- YCuAl (space group P-62m), dilute Ru solute: r2SCAN (remark: it replaces Cu; with a chemical potential of -0.52 eV for the replaced atom) enthalpy of dissolution of the solute from its elemental form -0.84 eV
- Ti4Ge3Si (space group P21/m), dilute P solute: r2SCAN (remark: it replaces Ge; with a chemical potential of 0.0 eV for the replaced atom) enthalpy of dissolution of the solute from its elemental form -0.87 eV
- D022 TiAl₃, dilute solid solution of ruthenium: r2SCAN (remark: it replaces Ti; with a chemical potential of -1.72 eV for the replaced atom) enthalpy of dissolution of the solute from its elemental form -1.71 eV
- NiSi₂ (space group Fm-3m), dilute solid solution of arsenic: r2SCAN (remark: it replaces Si; with a chemical potential of -0.1 eV for the replaced atom) enthalpy of dissolution of the solute from its elemental form 0.81 eV
- SrRuO₃ (space group Pnma), dilute solid solution of hafnium: r2SCAN (remark: it replaces Ru; with a chemical potential of -1.27 eV for the replaced atom) enthalpy of dissolution of the solute from its elemental form -9.24 eV
- perovskite Ti₃AlN, dilute solid solution of molybdenum: r2SCAN (remark: it replaces Al; with a chemical potential of -0.78 eV for the replaced atom) enthalpy of dissolution of the solute from its elemental form -0.20 eV
- SrRh₂Ge₂ (space group I4/mmm), dilute solid solution of arsenic: r2SCAN (remark: it replaces Ge; with a chemical potential of -1.63 eV for the replaced atom) enthalpy of dissolution of the solute from its elemental form -1.80 eV
- alpha-Pt₂Si, dilute solid solution of gold: r2SCAN (remark: it replaces Pt; with a chemical potential of -0.92 eV for the replaced atom) enthalpy of dissolution of the solute from its elemental form 0.60 eV
- Mo₃Pd₂N (space group P4₁32), dilute solid solution of silicon: r2SCAN (remark: it replaces Pd; with a chemical potential of -0.17 eV for the replaced atom) enthalpy of dissolution of the solute from its elemental form -1.58 eV
- dhcp La (space group P6₃/mmc), dilute solid solution of magnesium: r2SCAN (remark: it replaces La) enthalpy of dissolution of the solute from its elemental form -0.15 eV, ΔH_sol at saturation 0.17 eV, solute misfit volume -17.2 Å³ per solute atom
- Co2N (space group Pnnm), dilute Te solute: r2SCAN (remark: it replaces Co; with a chemical potential of 0.0 eV for the replaced atom) enthalpy of dissolution of the solute from its elemental form 4.37 eV
- Co₂Al₅ (space group P6₃/mmc), dilute solid solution of copper: r2SCAN (remark: it replaces Co; with a chemical potential of -1.24 eV for the replaced atom) enthalpy of dissolution of the solute from its elemental form -0.20 eV
- Zr₅Te₄ (space group I4/m), dilute solid solution of zinc: r2SCAN (remark: it replaces Zr; with a chemical potential of -0.33 eV for the replaced atom) enthalpy of dissolution of the solute from its elemental form 0.78 eV
- PtGe₂ (space group Pnnm), dilute solid solution of copper: r2SCAN (remark: it replaces Pt; with a chemical potential of -1.02 eV for the replaced atom) enthalpy of dissolution of the solute from its elemental form 0.44 eV
- TiCoSi (space group Pnma), dilute Fe solute: r2SCAN (remark: it replaces Co; with a chemical potential of -0.7 eV for the replaced atom) enthalpy of dissolution of the solute from its elemental form -0.09 eV
- permingeatite (Cu₃SbSe₄), dilute solid solution of tin: r2SCAN (remark: it replaces Sb; with a chemical potential of -0.5 eV for the replaced atom) enthalpy of dissolution of the solute from its elemental form -1.46 eV